Simulation summary

When AsAuCa in No. 38 is calculated with HSE, the density of states within about 0.4 eV of the Fermi level is 0.168 states/eV per atom.

When Al2InP3 in No. 44 (-1.2% (001) biaxial strain) is calculated with SevenNet-0 (machine-learned potential), the volume is 22.2 Å³ per atom.